Calculated properties

Task: estimate the GGA-PBEsol result for RbPtO6I [P312] (on the lattice of KPtO6I).
Answer: theoretical band-gap energy 2.02 eV